Relaxed structures from a DFT study of B on Al's site at the Al core of the 90° Shockley partial in AlAs (F-43m)

They can include metastable forms and reference structures, such as a clean host or a free molecule. Learned potentials proposed many of the starting structures, and made any amorphous part.

The defect in the dipole's cell (Al287As288B, charge +3, net moment 1 μB), relaxed in r2SCAN:
576
Lattice="19.6482 -19.728 0.0167 22.0094 19.728 -0.0284 0 0 16.0645" pbc="T T T"
As 10.992 -10.271 0.017
As 17.975 -10.253 0.009
Al 20.3 -9.443 0.007
As 20.333 -6.979 0.016
As 27.227 -7.003 0.011
Al 8.603 -6.158 0.003
Al 22.657 -6.163 0.011
Al 29.537 -6.217 0.031
As 29.6 -3.751 0.026
As 22.784 -3.699 0.015
Al 18.178 -2.855 0
Al 25.11 -2.868 0.004
As 18.514 -0.408 0.008
Al 20.869 0.433 -0.008
As 35.486 2.838 0.003
As 21.204 2.878 0.015
As 14.467 3.062 0.049
Al 23.539 3.714 0.005
Al 16.752 3.799 0.04
As 30.658 6.11 0.038
As 16.779 6.229 0.029
As 23.642 6.171 0.007
Al 12.189 6.992 -0.01
Al 19.078 7.025 0.017
Al 25.973 6.982 0.007
Al 32.995 6.966 -0.001
As 12.168 9.425 -0.004
As 26 9.446 -0.001
As 19.076 9.471 0.015
Al 14.466 10.235 0.042
Al 21.377 10.293 0.001
Al 28.327 10.262 0.006
As 28.293 12.733 -0.015
As 21.324 12.752 -0.009
Al 16.722 13.494 0.001
Al 23.63 13.569 -0.017
Al 30.643 3.628 0.1
As 14.431 12.676 0.082
Al 31.917 -3.017 0.234
Al 13.981 0.695 0.226
As 32.474 -0.608 0.742
Al 11.674 0.667 1.409
As 34.778 -0.61 1.742
As 12.248 -3.58 1.888
Al 24.352 0.427 1.944
Al 39.342 0.445 1.942
As 11.013 2.977 1.944
Al 6.507 3.757 1.937
As 22.027 19.317 1.933
As 16.996 -16.83 1.998
Al 19.309 -16.002 1.996
As 19.182 -13.543 2.007
As 26.086 -13.532 1.986
Al 14.481 -12.746 2.011
Al 21.494 -12.729 2.001
As 14.47 -10.256 2.006
As 21.453 -10.271 2.011
As 28.344 -10.268 2.004
Al 23.763 -9.456 2.009
Al 30.661 -9.52 2.018
Al 9.827 -9.419 2.027
Al 16.802 -9.416 2.01
As 30.645 -7.09 2.023
As 23.785 -6.998 2.017
As 9.836 -6.922 2.01
As 16.829 -6.932 2.01
Al 26.094 -6.187 2.016
Al 12.181 -6.075 1.965
Al 19.179 -6.145 2.018
As 5.024 -3.685 2.007
As 19.297 -3.678 2.024
As 26.187 -3.725 2.013
Al 35.146 -3.041 2.017
Al 21.651 -2.86 2.013
Al 28.496 -2.939 2.026
Al 7.347 -2.844 2.025
Al 14.681 -2.807 2
As 28.841 -0.48 1.951
As 21.984 -0.408 2
Al 4.63 0.427 1.994
As 4.252 2.871 1.976
As 17.787 2.879 2.043
As 24.697 2.873 2.003
Al 34.207 3.588 2.015
Al 20.094 3.716 2.031
Al 27.067 3.674 2.007
Al 13.273 3.851 2.014
As 27.146 6.143 2.011
As 34.157 6.085 1.998
As 20.19 6.171 2.024
As 13.319 6.268 2.028
Al 8.724 7.029 1.964
Al 15.631 7.019 2.036
Al 22.501 7.003 2.017
Al 29.491 6.951 2.048
As 29.515 9.439 2.015
As 15.623 9.454 2.045
As 22.525 9.464 2.01
Al 17.92 10.271 2.024
Al 24.842 10.284 2.006
As 17.871 12.721 2.019
As 24.806 12.75 1.993
Al 20.16 13.559 2.001
Al 27.125 13.574 1.994
As 20.039 16.018 1.981
Al 22.325 16.857 1.969
Al 32.933 -6.299 2.131
As 7.026 -0.378 2.056
As 15.201 -0.397 2.072
Al 17.503 0.429 2.067
As 31.773 2.779 2.154
As 32.887 -3.864 2.271
Al 31.074 0.411 2.479
As 11.689 -0.377 3.702
Al 11.146 -2.791 3.943
As 38.129 -0.413 3.892
Al 27.686 0.41 3.904
Al 35.745 0.426 3.874
Al 9.903 3.841 3.948
As 20.459 -16.843 4.005
Al 22.753 -16.012 4.002
As 22.64 -13.561 4.01
As 15.683 -13.545 4.016
Al 18.007 -12.713 4.013
Al 24.935 -12.739 4.008
As 10.993 -10.281 4.028
As 24.892 -10.293 4.018
As 17.969 -10.242 4.02
Al 27.191 -9.489 4.017
Al 13.312 -9.4 4.015
Al 20.298 -9.442 4.019
As 27.185 -7.054 4.024
As 20.325 -6.978 4.026
As 13.329 -6.905 4.002
Al 29.502 -6.345 4.034
Al 22.65 -6.166 4.023
Al 8.672 -6.053 4.019
Al 15.683 -6.104 4.036
As 29.488 -3.927 4.016
As 36.282 -3.763 4.046
As 22.763 -3.703 4.023
As 8.694 -3.529 4.009
Al 3.787 -2.884 4.002
Al 25.088 -2.883 4.016
Al 18.167 -2.845 4.043
As 3.455 -0.427 3.96
As 25.375 -0.426 3.989
Al 1.127 0.431 3.964
Al 20.891 0.427 4.046
As 28.216 2.831 4.037
As 14.338 2.881 3.996
As 21.217 2.875 4.032
As 35.468 2.868 4.001
As 7.62 3.024 3.98
Al 16.646 3.71 4.034
Al 23.549 3.71 4.016
Al 37.809 3.718 3.974
As 16.733 6.161 4.039
As 23.655 6.172 4.019
As 9.873 6.263 3.973
Al 12.173 7.043 4.031
Al 19.041 6.985 4.028
Al 25.985 6.994 4.016
Al 32.995 6.954 4.013
As 19.059 9.438 4.026
As 12.158 9.469 4.033
As 26.022 9.466 4.01
Al 21.362 10.274 4.018
Al 28.352 10.301 4.016
As 21.314 12.733 4.007
As 28.351 12.791 3.997
Al 16.723 13.51 4.035
Al 23.619 13.556 3.998
As 23.495 16.016 3.979
Al 18.878 16.86 3.976
As 15.776 -3.629 4.059
As 18.531 -0.401 4.111
Al 14.036 0.43 4.093
Al 7.949 0.628 4.111
Al 30.628 3.622 4.15
As 30.653 6.104 4.079
Al 14.473 10.226 4.059
As 14.449 12.656 4.098
Al 31.696 -3.042 4.274
As 31.178 -0.624 4.807
Al 10.49 0.665 5.527
As 28.865 -0.626 5.783
As 34.811 -0.475 5.915
Al 39.298 0.432 5.914
As 22.002 19.318 5.932
As 16.971 -16.839 6.012
Al 19.29 -16.01 6.013
As 19.171 -13.55 6.021
As 26.082 -13.528 6.029
Al 14.516 -12.705 6.029
Al 21.485 -12.736 6.022
As 21.444 -10.278 6.027
As 28.344 -10.265 6.029
As 14.486 -10.226 6.027
Al 23.755 -9.467 6.029
Al 9.828 -9.424 6.034
Al 16.816 -9.406 6.036
As 23.77 -7.012 6.032
As 9.834 -6.928 6.026
Al 26.08 -6.219 6.035
Al 12.172 -6.067 6.026
Al 19.188 -6.146 6.04
As 26.148 -3.768 6.03
As 5.002 -3.71 6.004
As 12.225 -3.569 6.031
Al 28.459 -3.047 6.011
Al 7.32 -2.862 5.992
Al 21.657 -2.865 6.039
Al 35.123 -2.939 6.035
As 6.816 -0.429 5.987
Al 4.503 0.429 5.982
Al 24.328 0.437 6.02
As 4.241 2.881 5.996
As 17.752 2.871 6.041
As 24.681 2.881 6.03
As 10.986 2.999 5.954
Al 20.075 3.703 6.031
Al 27.038 3.697 6.023
Al 34.287 3.7 6.045
Al 6.504 3.76 6.024
Al 13.297 3.756 6.004
As 13.303 6.193 6.026
As 20.179 6.161 6.034
As 27.136 6.16 6.03
As 34.206 6.165 6.019
Al 8.723 7.029 5.994
Al 15.609 6.991 6.045
Al 22.495 6.991 6.025
As 22.52 9.452 6.023
As 29.51 9.451 6.03
Al 17.914 10.248 6.034
Al 24.838 10.271 6.017
As 17.874 12.695 6.03
As 24.796 12.735 6.004
Al 20.155 13.556 6.011
Al 27.115 13.554 5.999
As 20.03 16.019 5.987
Al 22.315 16.857 5.979
Al 30.657 -9.502 6.065
As 30.644 -7.067 6.067
As 16.84 -6.929 6.051
Al 32.942 -6.292 6.118
As 19.306 -3.684 6.05
Al 14.632 -2.779 6.092
As 21.992 -0.415 6.055
Al 17.334 0.436 6.106
Al 29.479 6.972 6.063
As 15.613 9.431 6.064
As 32.906 -3.854 6.2
As 31.954 2.836 6.17
As 14.922 -0.329 6.268
Al 32.596 0.456 6.485
As 10.191 -0.409 7.708
Al 10.825 -2.803 7.944
Al 27.936 0.416 7.918
Al 35.965 0.402 7.878
As 20.453 -16.847 8.021
Al 22.75 -16.017 8.027
As 22.644 -13.56 8.03
As 15.685 -13.545 8.036
Al 18.01 -12.72 8.034
Al 24.938 -12.722 8.039
As 10.993 -10.269 8.047
As 17.975 -10.254 8.037
As 24.907 -10.271 8.04
Al 27.21 -9.458 8.04
Al 13.315 -9.401 8.042
Al 20.301 -9.444 8.038
As 20.334 -6.98 8.044
As 27.227 -7.006 8.045
As 13.339 -6.905 8.037
Al 8.601 -6.16 8.032
Al 22.657 -6.164 8.042
As 36.275 -3.791 8.023
As 8.514 -3.697 8.017
As 22.784 -3.7 8.041
Al 3.785 -2.885 8.01
Al 25.11 -2.869 8.032
As 3.445 -0.427 8.009
As 25.547 -0.423 7.959
As 38.272 -0.427 7.958
Al 1.099 0.423 7.993
Al 7.905 0.414 7.986
Al 20.854 0.43 8.049
As 35.485 2.837 8.035
As 7.654 2.874 7.995
As 21.197 2.874 8.043
As 28.25 2.853 8.007
As 14.421 2.994 8.029
Al 23.534 3.711 8.035
Al 37.808 3.719 8.008
Al 9.885 3.813 7.973
Al 16.709 3.77 8.045
As 9.866 6.236 7.999
As 23.639 6.168 8.037
Al 12.185 6.975 8.049
Al 19.061 7.009 8.041
Al 25.971 6.979 8.038
Al 32.996 6.967 8.03
As 12.167 9.412 8.045
As 25.998 9.443 8.03
As 19.066 9.457 8.044
Al 21.368 10.282 8.03
Al 28.325 10.259 8.037
As 21.314 12.741 8.02
As 28.291 12.728 8.014
Al 16.72 13.49 8.032
Al 23.619 13.558 8.01
As 23.491 16.02 7.988
Al 18.881 16.835 8.001
Al 29.536 -6.218 8.065
Al 15.685 -6.09 8.07
As 29.6 -3.752 8.057
As 15.781 -3.6 8.112
Al 18.175 -2.854 8.068
As 18.494 -0.406 8.086
Al 30.644 3.628 8.13
As 30.659 6.111 8.067
As 16.759 6.204 8.053
Al 14.463 10.23 8.072
As 14.429 12.671 8.114
Al 31.917 -3.017 8.266
Al 13.921 0.638 8.418
As 32.477 -0.609 8.774
Al 11.544 0.635 9.469
As 34.781 -0.613 9.775
As 16.991 -16.835 10.033
Al 19.302 -16.006 10.033
As 26.09 -13.568 10.036
As 19.18 -13.548 10.038
Al 14.48 -12.751 10.046
Al 21.49 -12.732 10.038
As 14.472 -10.262 10.045
As 21.453 -10.274 10.043
As 28.343 -10.284 10.046
Al 23.761 -9.455 10.046
Al 16.809 -9.436 10.047
As 23.787 -6.997 10.048
As 9.832 -6.923 10.041
Al 26.095 -6.187 10.048
Al 12.159 -6.01 10.017
As 4.971 -3.72 10.026
As 26.19 -3.725 10.042
As 12.179 -3.47 9.981
Al 35.146 -3.044 10.049
Al 7.283 -2.891 10.024
Al 21.669 -2.864 10.047
As 28.844 -0.478 9.978
As 6.909 -0.441 10.025
As 22.009 -0.413 10.029
Al 4.566 0.416 10.018
Al 24.369 0.426 9.973
Al 39.333 0.44 9.982
As 4.257 2.867 10.014
As 24.7 2.873 10.031
As 11.03 2.993 9.95
Al 34.206 3.587 10.047
Al 6.537 3.709 10.006
Al 27.07 3.674 10.037
Al 13.315 3.77 10.023
As 27.146 6.142 10.041
As 34.156 6.084 10.03
Al 8.722 7.01 10.013
Al 22.498 6.999 10.046
As 29.514 9.436 10.046
As 22.515 9.457 10.04
Al 24.832 10.27 10.035
As 24.785 12.733 10.022
Al 27.101 13.546 10.019
Al 20.156 13.553 10.031
As 20.034 16.012 10.012
Al 22.319 16.851 10
As 22.014 19.311 9.983
Al 30.657 -9.524 10.056
Al 9.829 -9.42 10.055
As 30.643 -7.093 10.058
As 16.847 -6.96 10.058
Al 19.191 -6.158 10.056
As 19.322 -3.692 10.063
Al 28.498 -2.937 10.055
Al 14.636 -2.747 10.144
Al 17.506 0.467 10.142
As 17.784 2.902 10.061
Al 20.101 3.723 10.055
As 13.334 6.202 10.08
As 20.185 6.173 10.051
Al 29.492 6.949 10.078
Al 15.627 7.011 10.059
As 15.618 9.445 10.075
Al 17.916 10.264 10.053
As 17.866 12.714 10.051
Al 32.931 -6.302 10.163
As 31.773 2.78 10.186
As 32.887 -3.867 10.303
As 15.12 -0.261 10.419
Al 31.077 0.411 10.51
As 10.587 -0.323 11.685
As 38.126 -0.416 11.934
Al 8.119 0.439 11.946
Al 27.696 0.412 11.935
Al 35.743 0.423 11.91
As 20.46 -16.847 12.039
Al 22.757 -16.021 12.036
As 15.683 -13.553 12.048
As 22.64 -13.568 12.045
Al 18.008 -12.728 12.046
Al 24.936 -12.749 12.041
Al 13.307 -9.395 12.043
As 13.323 -6.89 12.027
Al 8.614 -6.136 12.048
As 29.487 -3.923 12.047
As 8.54 -3.661 12.033
Al 3.776 -2.893 12.036
Al 25.1 -2.881 12.047
Al 10.866 -2.782 11.978
As 3.456 -0.436 12.014
As 25.389 -0.425 12.019
Al 1.129 0.427 12.01
As 7.694 2.874 12.006
As 35.464 2.865 12.034
Al 23.554 3.707 12.045
Al 37.806 3.711 12.008
Al 9.929 3.79 11.966
As 9.882 6.22 12.018
As 23.65 6.167 12.049
Al 25.98 6.981 12.047
Al 32.995 6.954 12.045
As 26.005 9.447 12.042
Al 21.36 10.272 12.05
Al 28.332 10.268 12.048
As 21.309 12.731 12.04
As 28.302 12.742 12.028
Al 23.613 13.55 12.03
As 23.485 16.01 12.012
Al 18.879 16.857 12.011
As 10.99 -10.28 12.06
As 17.977 -10.262 12.052
As 24.891 -10.3 12.051
Al 20.302 -9.452 12.052
Al 27.188 -9.492 12.05
As 27.183 -7.056 12.057
As 20.339 -6.99 12.058
Al 29.499 -6.342 12.064
Al 22.659 -6.168 12.055
Al 15.689 -6.132 12.066
As 36.282 -3.766 12.079
As 15.809 -3.659 12.087
As 22.78 -3.706 12.055
Al 18.197 -2.854 12.074
As 18.582 -0.409 12.13
Al 20.934 0.427 12.072
As 14.41 2.745 12.055
As 28.218 2.833 12.068
As 21.22 2.876 12.058
Al 16.703 3.739 12.067
As 30.653 6.104 12.111
As 16.733 6.179 12.071
Al 12.178 7.02 12.057
Al 19.05 6.988 12.061
As 12.159 9.449 12.062
As 19.057 9.439 12.058
Al 14.471 10.219 12.09
As 14.447 12.651 12.13
Al 16.722 13.506 12.067
B 14.663 0.714 12.161
Al 30.629 3.623 12.181
Al 31.696 -3.043 12.306
As 31.18 -0.625 12.838
As 28.869 -0.624 13.817
As 34.809 -0.477 13.95
Al 10.993 0.623 13.853
As 16.972 -16.842 14.045
Al 19.292 -16.014 14.046
As 26.094 -13.564 14.043
As 14.488 -10.235 14.047
Al 12.157 -6.039 14.033
As 4.984 -3.713 14.045
As 12.172 -3.51 13.99
Al 28.461 -3.044 14.045
Al 7.295 -2.874 14.038
Al 14.602 -2.738 14.015
As 6.954 -0.415 13.956
As 14.868 -0.207 13.99
Al 4.601 0.418 13.988
Al 39.305 0.431 13.953
As 4.268 2.868 14.017
As 11.064 3.009 14.005
Al 6.544 3.714 14.01
As 13.332 6.182 14.04
Al 8.725 7.017 14.021
As 24.791 12.735 14.039
Al 27.108 13.549 14.036
Al 20.159 13.56 14.046
As 20.036 16.022 14.023
Al 22.322 16.858 14.018
As 22.013 19.318 13.98
As 19.171 -13.555 14.057
Al 14.515 -12.712 14.057
Al 21.484 -12.74 14.054
As 21.445 -10.281 14.062
As 28.345 -10.275 14.058
Al 23.753 -9.465 14.057
Al 30.654 -9.5 14.086
Al 9.828 -9.427 14.07
Al 16.822 -9.428 14.062
As 30.642 -7.065 14.093
As 16.859 -6.959 14.064
As 23.772 -7.011 14.066
As 9.827 -6.931 14.056
Al 32.942 -6.293 14.149
Al 19.2 -6.158 14.066
Al 26.081 -6.216 14.066
As 26.15 -3.765 14.065
As 19.332 -3.697 14.073
Al 21.677 -2.868 14.068
Al 35.123 -2.94 14.068
As 22.021 -0.418 14.081
Al 24.349 0.438 14.051
Al 17.4 0.478 14.087
As 17.777 2.904 14.081
As 24.684 2.883 14.062
Al 13.383 3.746 14.072
Al 20.105 3.718 14.066
Al 27.041 3.697 14.056
Al 34.284 3.699 14.078
As 20.187 6.172 14.068
As 27.136 6.159 14.063
As 34.203 6.164 14.052
Al 15.626 7.005 14.087
Al 22.503 6.996 14.058
Al 29.48 6.97 14.097
As 15.618 9.441 14.097
As 29.509 9.448 14.063
As 22.52 9.456 14.056
Al 17.92 10.254 14.069
Al 24.837 10.27 14.051
As 17.877 12.7 14.064
As 32.906 -3.855 14.233
As 31.952 2.836 14.204
Al 32.595 0.456 14.517
As 10.233 -0.453 15.865
Al 35.964 0.403 15.911
As 20.465 -16.847 16.049
Al 22.763 -16.022 16.042
Al 24.941 -12.723 16.044
As 13.342 -6.917 16.026
Al 15.687 -6.096 16.048
As 15.785 -3.607 16.02
Al 10.85 -2.86 15.99
As 3.523 -0.411 16.03
As 25.547 -0.422 16
As 38.271 -0.426 15.991
Al 1.149 0.427 16.021
Al 7.943 0.443 16.01
Al 27.936 0.415 15.955
As 7.673 2.891 16.019
As 28.249 2.853 16.042
Al 37.809 3.72 16.039
Al 9.913 3.809 16.029
As 9.877 6.233 16.023
As 23.509 16.032 16.03
Al 18.883 16.837 16.035
As 22.649 -13.564 16.057
As 15.685 -13.544 16.067
Al 18.01 -12.72 16.068
As 24.908 -10.272 16.062
Al 27.21 -9.454 16.064
Al 13.317 -9.409 16.055
As 36.276 -3.788 16.056
As 8.519 -3.693 16.056
Al 3.806 -2.873 16.058
